Calculated properties

compound & space group & functional & remark & mixing energy relative to Sc$_3$CoNi$_2$ and Sc$_3$CoPt$_2$ in the P4/mmm structure [meV per atom] \\
\hline
Co1 Ni1 Pt1 Sc3 & I4/mmm, no. 139 & HISS & doubtful & -31.59 \\